First-principles data

delafossite CuInO2 in R-3m, Ru substituting for Cu, 1 in 7
functional: r²SCAN
substitution energy: 2.48 eV

Pu1 Ru1 in Pm-3m
functional: GGA-PBEsol
remark: doubtful
DOS within ~0.2 eV of EF: 2.491 states/eV per atom
Fermi velocity averaged over the Fermi surface: 1.900 10⁵ m/s
spin polarization near the Fermi level: 78.89 %
maximum site-projected spin moment: 4.467 Bohr magnetons

Al3 B4 N7 in R3m, C_N (site 2 of 7), dopant: C, 4.76%
functional: HSE03
computed largest Eg near the Fermi energy: 2.566 eV
computed energy separation between the highest filled and lowest empty states: 0.885 eV
cell spin magnetic moment: 1 Bohr magnetons
maximum site-projected spin moment: 0.332 Bohr magnetons

Cd2InVAs4 in I-4, Ti substituting for V, 1 in 4
functional: HSE
substitution energy: -0.61 eV

Co3 Fe1 Mn1 Ni3 in C2/m
functional: GGA-PBEsol
average distance d_avg from Ni to the 12 nearest atoms: 2.464 angstrom

A15 iron, (001) face, 9.4 Å thin film
functional: CHGNet 0.3.0 (machine-learned potential)
surface energy: 1.61 J/m²
observed: Fe (phase not stated): mean surface energy = 2 J/m² (solid, at elevated temperature)

CdFe2O4 in I41/amd, neutral Fe vacancy, 28-atom cell, from the pure elements
functional: MS1
defect formation energy: 4.23 eV

Al1 Co1 La1 in P21/c, (100) face, 9.4 Å thin film
functional: r²SCAN
DOS within ~0.2 eV of EF: 0.787 states/eV per atom